regular O atom near the a-HfO2/a-InGa3Zn2O8 interface, 1.7 Å into the amorphous InGa3Zn2O8 from interface 2, total charge +1, reaction: O-H → H on another O, sought towards the channel's middle | HISS + transition-state theory with a kT/h prefactor (remark: one path at one site in one model; not checked against measurements) | log10 of the zero-point-corrected forward rate per second (at 125 °C) 7.5 | log10 of the zero-point-corrected forward rate per second (at 400 °C) 9.9 | log10 of the zero-point-corrected reverse rate per second (at 125 °C) -0.7 | log10 of the zero-point-corrected reverse rate per second (at 400 °C) 5.1
dangling bond of C3≡Si• type near the SiO2/4H-SiC(1-100) interface, 0.3 Å into the 4H-SiC from interface 1 | hybrid DFT (HSE06) (remark: one site in one model) | net spin moment (charge state 0) 1 μB | length of the Si atom's shortest bond, to C (charge state 0) 1.883 Å | intrinsic atomic orbital (IAO) charge of the Si atom (charge state 0) 0.78 e | largest Hirshfeld spin of one atom, on Si (charge state 0) 0.58 μB
amorphous InGaZnO4 of low density (5.53 g/cm³), O atom (bonded to 1 Ga and 3 Zn; 2.75 Å from the defect) at interstitial H (charge +1; as a hydroxyl; nearest metals Zn at 2.4 Å, Zn at 2.4 Å, Zn at 2.4 Å, Ga at 2.4 Å and In at 2.7 Å) | DFT (r2SCAN) (remark: not checked against measurements; a learned potential made the glass; without the cell's charged background, about 0.2 eV higher per unit of positive charge; with the core hole its sign may differ) | initial-state O 1s binding-energy shift (relative to its element's mean in the defect-free film) 0.22 eV | initial-state O 1s binding-energy shift (relative to the same atom without the defect) 0.27 eV
amorphous ZrO2, one H2 molecule | rev-vdW-DF2 on r2SCAN+rVV10 geometries (remark: not checked against measurements; a learned potential made the glass; for the intact gas, which may also react with the glass; in some cells the gas reacts beyond the saddle, or a lower path may be missing) | barrier to permeation (highest point of the easiest path through the glass, relative to the free gas, median over 5 cells) 2.02 eV | barrier to diffusion (highest point of the easiest path through the glass, relative to the lowest site, median over 5 cells) 1.71 eV
beta-Si3N4, substitutional boron on the silicon site next to substitutional boron on the silicon site, charge -1, spin 1/2, about Cs symmetry, nucleus: Si with 4 N at 1.73 to 1.81 Å, 1.81 Å from the atom with the most spin | hybrid DFT (HSE06) (remark: the isotropic part lacks core polarization) | isotropic ²⁹Si hyperfine coupling a 34.5 MHz | axial ²⁹Si hyperfine coupling b (A∥ = a + 2b) -0.62 MHz
Sc-doped polar orthorhombic ZrO2 (Pca2₁) with Sc on 6.25% of cation sites and charge-compensating vacancies on 1.56% of O sites, zero stress, one Zr30Sc2O63 special quasirandom structure (SQS) | r2SCAN+rVV10 (remark: not checked against measurements) | Hill bulk modulus 210 GPa | Hill shear modulus 103 GPa
hydroxylated α-Al2O3(0001), with 15.3 bridging OH per nm², F atom (bonded to Zr; accepting an H bond from O; one of 3 alike) of intact adsorbed ZrF4, coverage 0.73 per nm² | PBEsol ΔSCF on r2SCAN+rVV10 geometries (remark: not checked against measurements) | core-level F 1s binding-energy shift (relative to F bonded to Zr in gaseous ZrF4) -4.09 eV
gas-phase dissociation Co(O2CH)2⁻ (rearranged) → Co(O2CH) + O2CH⁻ | ωB97M-V//ωB97X-D3(BJ) (remark: not checked against measurements) | dissociation energy at 0 K 2.77 eV
HfNi4As2 (space group P42/mnm), r2SCAN structure | r2SCAN + spin-orbit coupling + Boltzmann transport with a constant relaxation time (remark: the same calculation in r2SCAN missed its lab check on Hall coefficients for a constant mean free path) | ordinary weak-field Hall coefficient at 295 K (negative if electron-like) (field along a) 1.33 ×10⁻¹⁰ m³/C | ordinary weak-field Hall coefficient at 295 K (negative if electron-like) (field along c) 2.59 ×10⁻¹⁰ m³/C | ordinary weak-field Hall coefficient at 295 K (negative if electron-like) (averaged over directions) 1.75 ×10⁻¹⁰ m³/C
4H-SiC (space group P63mc, no. 186), substitutional arsenic on the silicon site next to the carbon vacancy, 4H polytype, charge 0, spin 1/2, on the hexagonal site of Si and the quasi-cubic site of C, about Cs symmetry, nucleus: Si with 3 C at 1.87 to 1.98 Å, 3.04 Å from the atom with the most spin, mean of 2 alike | r2SCAN on HSE06 geometries (remark: the isotropic part lacks core polarization) | isotropic ²⁹Si hyperfine coupling a -32.3 MHz | axial ²⁹Si hyperfine coupling b (A∥ = a + 2b) -6.27 MHz
amorphous Ga-Zn oxide (Ga:Zn = 5:1), Zn atom (bonded to 3 O; to 4 O without the defect; 3.23 Å from the defect) at an O vacancy holding two H (charge +2; as one H on metal and a hydroxyl; the missing O was bonded to 2 Ga and 2 Zn; nearest metals Ga at 1.8 Å, Zn at 2.2 Å, Ga at 2.3 Å, Zn at 2.5 Å and Ga at 3.2 Å) | DFT (r2SCAN) (remark: such values missed their lab check; a learned potential made the glass) | quadrupole coupling C_Q of ⁶⁷Zn 45.5 MHz | field-gradient asymmetry η 0.07
TiN(111) terminated by a full O overlayer where the next N plane would sit, with one H per three O, reaction O-H* + HfCp2Cl2 → O-Hf(C5H5)2Cl* + HCl (HfCp2Cl2 = dichlorobis(cyclopentadienyl)hafnium), A = 0.93 nm² per cell | r2SCAN+rVV10 | H-Cl distance at the transition state (a bond that the reaction forms) 1.70 Å | Hf-O distance at the transition state (a bond that the reaction forms) 2.35 Å | O-H distance at the transition state (a bond that the reaction breaks) 1.06 Å | Hf-Cl distance at the transition state (a bond that the reaction breaks) 3.33 Å | lower bound on the transition state's imaginary frequency 56 cm-1 | zero-point correction to the transition-state energy (relative to the separated reactants) -0.04 eV
α-AlF3(01-12) at its fivefold site, reaction Al* + 3 F* + C2H6(g) → Al vacancy + AlF2(C2H5)(g) + HF(g) at a top Al atom (originally bonded to 5 F), 1.92 nm² cell | r2SCAN+rVV10 (remark: this method missed its lab check on which materials etch) | overall reaction energy per atom removed 7.56 eV
amorphous SiO2 with 4.1 OH per nm², C atom (bonded to 3 H and N; one of 8 alike) of intact adsorbed Zr(NMe2)4, coverage 0.69 per nm² | PBEsol ΔSCF on r2SCAN+rVV10 geometries (remark: its lab check passed, but had no case like this; one small patch, and a learned potential made the glass; the surface is metastable, as it has a lower form; at best metastable, as a reacted form is lower) | core-level C 1s binding energy (from the vacuum level of the adsorbate-free surface, calibrated to one measured line) 290.65 eV
reactant complex of the gas-phase oxidative addition Ir(Me-amd)(CO)2 + HCl → IrH(Me-amd)Cl(CO)2, singlet; Me-amd: N,N'-dimethylacetamidinate | PW6B95-D3(BJ)//ωB97X-D3(BJ) (remark: not checked against measurements) | enthalpy at 298 K relative to the separated reactants -30.3 kJ/mol
Ni-terminated δ-Ni2Si(100) (axes b < a < c) with adsorbed cyclo[CH(Si)CHCHCHCH] | r2SCAN+rVV10//rev-vdW-DF2 (remark: the same calculation in rev-vdW-DF2 missed its lab check) | formation energy (against SiH4(g), CH4(g) and H2(g)) 3.99 eV
RuAl (space group Pm-3m), step along [011] on the Al-ended (100) surface, unreconstructed, one layer high, from the vicinal (5 -1 1) surface with terraces 10.5 Å wide, second lowest-energy edge termination in PBEsol at midway chemical potentials, whose least coordinated atom is Al with 4 neighbours, with 1 more Al atom per period than the crystal and its terraces would have, for the Al atom with 13 neighbours within 3.09 Å | DFT-PBEsol | outward displacement from the bulk site (normal to the vicinal surface) -0.06 Å | mean change in its bond lengths from the bulk -0.8 %
Si at the Ir/SiO2 coincidence phase boundary, (111) plane of Ir against the O-terminated (0001) plane of α-quartz SiO2, most stable solute position, Γ = 1/0.83 atoms/nm², 13:4 interface supercell, twisted by 13.9°, SiO2 lattice strained -0.4% and -0.4% | DFT (r2SCAN) (remark: an idealized interface, with no sites tried inside the SiO2; the partner has distorted; a lower, rearranged form isn't counted) | shortest Si-O distance from the solute 1.62 Å | Bader charge of the Si solute 2.68 e | Voronoi volume of the Si solute 10.4 Å³
gaseous Zr(O)H⁻, anion of: hydridooxozirconium | ωB97M-V//ωB97X-D3(BJ) | ground-state spin multiplicity 1
monoclinic HfO2 (space group P21/c, no. 14), substitutional chromium on the hafnium site, charge +1, spin 1/2, about C1 symmetry, nucleus: Cr with 6 O at 1.64 to 2.22 Å, part of the defect and with the most spin | DD-PBE0 on HSE06 geometries (remark: not checked against measurements) | quadrupole coupling eQVzz/h of ⁵³Cr -29.3 MHz
perovskite SrTiO3 with 1 In for Ti and 1 F for O in 8 formula units, lowest arrangement found, stress-free, space group P1, pseudocubic axes a ≤ b ≤ c | PBEsol on r2SCAN+rVV10 geometries (remark: not checked against measurements) | mean Born effective charge of In along a 4.18 e | mean Born effective charge of In along b 4.17 e | mean Born effective charge of In along c 3.42 e | mean Born effective charge of O along a -2.99 e | mean Born effective charge of O along b -3.02 e | mean Born effective charge of O along c -2.80 e
amorphous Ga-Zn-O with Ga:Zn = 1:1, O atom (bonded to 2 Ga and 1 Zn; 3.06 Å from the defect) at an O vacancy holding one H (charge -1; as H on metal; the missing O was bonded to 1 Ga and 3 Zn; nearest metals Ga at 1.5 Å, Zn at 1.7 Å, Zn at 1.8 Å, Zn at 2.0 Å and Ga at 3.3 Å) | HSE06 on r2SCAN geometries (remark: such values missed their lab check; a learned potential made the glass; metals trap two of the electrons, and in HSE06 such forms are almost never as stable as charge +1) | quadrupole coupling C_Q of ¹⁷O 5.36 MHz
V_O with NH added, near the amorphous HfO2/amorphous InGaZn4O7 interface, distance from interface 1 into the amorphous InGaZn4O7: 0.6 Å | HISS (remark: one site in one model; shallow levels aren't counted; the passivant doesn't stay bonded at the defect; includes a wider rearrangement of the stack) | stable charge with the Fermi level at the VBM of amorphous InGaZn4O7 4 e | stable charge with the Fermi level at the CBM of amorphous InGaZn4O7 0.00 e
bare C54 TiSi2(001) surface, MoO2Cl2 adsorbed on a full inhibitor layer of acetylacetone (enol) (bound by Hacac → C5H7O2* + H*; 2.6 per nm²), less one molecule per cell,, A = 1.57 nm² per cell | transition-state theory on optB88-vdW//r2SCAN+rVV10 (remark: not checked against measurements; the slab has a lower form; with estimated vibrations) | Arrhenius activation energy of molecular desorption (400 °C) 4.05 eV | log10 of the rate constant of molecular desorption in s⁻¹ (250 °C) -19.8 | log10 of the rate constant of molecular desorption in s⁻¹ (400 °C) -11.1 | log10 of the rate constant of molecular desorption in s⁻¹ (550 °C) -5.6